DFT results

Q: What does r2SCAN+rVV10 give for Mo<sub>4</sub>Se<sub>8</sub>SnTc<sub>2</sub> (space group P-1, no. 2)?
A: The G-modulus is 40 GPa and the Young's modulus is 102 GPa.